- Sn₃In₈Ag₂ [C2/m]: r²SCAN free-carrier plasma frequency 4.54 eV, rms Fermi velocity ⟨v_F²⟩^(1/2) 7.59 ×10⁵ m/s, product of electrical resistivity ρ and carrier mean free path λ 19.4 ×10⁻¹⁶ Ω m², lowest free-carrier plasma energy 4.18 eV, ωp,max 5.02 eV, resistivity × MFP along the best axis 17.3 ×10⁻¹⁶ Ω m²